Formula	Case	Functional	Remark	Bader charge of Zn (ground state) [e]	Bader charge of Zn (with the core hole, counting its charge) [e]
hydroxylated (0001) slab of wurtzite ZnO (bridging OH: 5.6 nm⁻²)	surface Zn atom (bonded to 4 O; 1.2 Å below the adsorbate-free surface's top heavy atom) beside intact adsorbed trisilylamine, adsorbate coverage of 0.92 per nm²	r2SCAN on r2SCAN+rVV10 geometries	the slab has an unscreened polarization field; at best metastable, as a reacted form is lower; a bond of the surface opens	1.28	1.84